DFT results

InAl3 in No. 187 by PET-MAD-S 1.6 (machine-learned potential) (remark: without LO-TO splitting) -> highest zone-center phonon frequency 315 cm-1
TaMoNbWN4 in No. 25, strained +4.5% in shear between [100] and [010] by PBEsol -> density of states within about 0.2 eV of the Fermi level 0.395 states/eV per atom
CdSnGe2O7 in No. 5, ε_[100] = +1%, uniaxial by r2SCAN -> calculated band gap 2.55 eV
V3S4Se2 in No. 164, +1.5% [11-20] uniaxial strain, lateral dimensions fixed by PBE+D2 -> spin polarisation near the Fermi level 0.66 %, largest spin moment on one atom 0.279 μB